{"formula": "monoclinic CdGaBiTe", "sg": "Cm, monoclinic", "xc": "r²SCAN+SOC", "density of states within about 0.4 eV of the Fermi level [states/eV per atom]": 0.044}
{"formula": "corundum-type Ti2O3", "case": "silicon at the oxygen position, substituted fraction x = 1/24", "xc": "r2SCAN", "remark": "doubtful: the average over energy may be far from the value at the Fermi level itself, and can even change the other way", "density of states within about 0.4 eV of the Fermi level [states/eV per atom]": 0.471}
{"formula": "tetragonal Mg2Ag2In", "sg": "P4/mbm, tetragonal", "case": "tin at the indium position, substituted fraction x = 1/6", "xc": "PBEsol", "remark": "doubtful", "density of states within about 0.4 eV of the Fermi level [states/eV per atom]": 0.278}
{"formula": "tetragonal Sc3Zn2In", "sg": "P4/mmm, tetragonal", "case": "tungsten at the scandium position (8-fold site), substituted fraction x = 1/12", "xc": "vdW-DF-cx", "density of states within about 0.4 eV of the Fermi level [states/eV per atom]": 0.692}
{"formula": "tetragonal Mg3La4Y", "sg": "P4/mmm, tetragonal", "xc": "BEEF-vdW", "density of states within about 0.4 eV of the Fermi level [states/eV per atom]": 1.293}
{"formula": "cubic Ba3SnN", "sg": "Pm-3m, cubic", "xc": "r2SCAN", "density of states within about 0.4 eV of the Fermi level [states/eV per atom]": 1.169}
{"formula": "hexagonal Hf4SbAs2P", "sg": "P-6m2, hexagonal", "case": "lead at the antimony position, substituted fraction x = 1/4", "xc": "optB88-vdW", "density of states within about 0.4 eV of the Fermi level [states/eV per atom]": 0.333}
{"formula": "tetragonal La2Pd4Ga3Al", "sg": "P-4m2, tetragonal", "xc": "optB88-vdW", "density of states within about 0.4 eV of the Fermi level [states/eV per atom]": 0.682}
{"formula": "Ta2CoSi2", "sg": "Immm", "xc": "r2SCAN", "density of states within about 0.4 eV of the Fermi level [states/eV per atom]": 0.541, "shear modulus (Hill average) [GPa]": 146.8, "Young's modulus (Hill average) [GPa]": 366.1, "Poisson's ratio (Hill average)": 0.247, "longitudinal speed of sound in a polycrystal [km/s]": 6.171, "transverse speed of sound in a polycrystal [km/s]": 3.579}
{"formula": "monoclinic AuAsTe", "sg": "P21/c, monoclinic", "xc": "PBEsol", "density of states within about 0.4 eV of the Fermi level [states/eV per atom]": 0.291, "shear modulus (Hill average) [GPa]": 19.04, "Young's modulus (Hill average) [GPa]": 50.90, "Poisson's ratio (Hill average)": 0.337, "longitudinal speed of sound in a polycrystal [km/s]": 2.995, "transverse speed of sound in a polycrystal [km/s]": 1.486}
{"formula": "monoclinic Li3LaAgAu3", "sg": "Cm, monoclinic", "xc": "PBEsol", "density of states within about 0.4 eV of the Fermi level [states/eV per atom]": 0.392, "energy of mixing from Li3LaAg4 and Li3LaAu4 in the R-3m structure [meV/atom]": -25.01}
{"formula": "YRhPt", "sg": "Imma", "xc": "MS-B86bl", "density of states within about 0.4 eV of the Fermi level [states/eV per atom]": 0.738}
{"formula": "monoclinic VMo3Ge5Si3", "sg": "Pm, monoclinic", "case": "neutral silicon vacancy defect (next to 2 Ge, 2 Mo and 2 V), calculated in a cell of 24 atoms", "xc": "PBEsol", "density of states within about 0.4 eV of the Fermi level [states/eV per atom]": 0.517}
{"formula": "trigonal Sc3FeIn3Ge2", "sg": "P31m, trigonal", "xc": "HSE06", "density of states within about 0.4 eV of the Fermi level [states/eV per atom]": 0.201}
{"formula": "PtPd6Ag", "sg": "Fm-3m", "case": "Fe substituting for Pd, 1 in 24", "xc": "HSE06", "remark": "doubtful: the cells may be in different spin or electronic states, so their differences needn't come from the stated change", "density of states within about 0.4 eV of the Fermi level [states/eV per atom]": 0.490}
{"formula": "tetragonal La2AgBi", "sg": "P4/mmm, tetragonal", "case": "neutral silver on the bismuth site, calculated in a cell of 32 atoms", "xc": "PBEsol", "density of states within about 0.4 eV of the Fermi level [states/eV per atom]": 0.946}
{"formula": "B1 InAs", "case": "cadmium at the indium position, substituted fraction x = 1/16", "xc": "HSE06", "remark": "doubtful: this method may have relaxed the cell to another structure than the given one", "density of states within about 0.4 eV of the Fermi level [states/eV per atom]": 0.463}
{"formula": "HgSb2", "sg": "P-3m1", "case": "Bi substituting for Sb, 8.33% Bi", "xc": "PBEsol", "density of states within about 0.4 eV of the Fermi level [states/eV per atom]": 0.393}
{"formula": "hexagonal BaFe2Al9", "sg": "P6/mmm, hexagonal", "case": "manganese at the iron position, with 16.7% manganese", "xc": "PBEsol", "density of states within about 0.4 eV of the Fermi level [states/eV per atom]": 0.570, "spin polarisation near the Fermi level [%]": -9.29, "net spin moment of the cell [μB]": 2.005, "largest spin moment on one atom [μB]": 1.160}
{"formula": "Ta3V3Rh2", "sg": "R32", "xc": "HSE06", "remark": "doubtful: the average over energy may be far from the value at the Fermi level itself, and can even change the other way", "density of states within about 0.4 eV of the Fermi level [states/eV per atom]": 0.506}
{"formula": "orthorhombic Ag2TeSe4", "sg": "Pbam, orthorhombic", "xc": "PBEsol", "density of states within about 0.4 eV of the Fermi level [states/eV per atom]": 0.416}
{"formula": "tetragonal Ca8PdAu5", "sg": "I-4, tetragonal", "case": "neutral calcium interstitial, calculated in a cell of 28 atoms", "xc": "vdW-DF-C09", "density of states within about 0.4 eV of the Fermi level [states/eV per atom]": 0.570}
{"formula": "tetragonal Au4Cu", "sg": "I4/mmm, tetragonal", "case": "neutral gold vacancy defect (next to 12 Au), calculated in a cell of 25 atoms", "xc": "vdW-DF3-opt1", "density of states within about 0.4 eV of the Fermi level [states/eV per atom]": 0.274}
{"formula": "trigonal SrAu2AgZn2", "sg": "P-3m1, trigonal", "case": "neutral strontium vacancy defect, calculated in a cell of 36 atoms", "xc": "PBEsol", "remark": "doubtful", "density of states within about 0.4 eV of the Fermi level [states/eV per atom]": 0.369}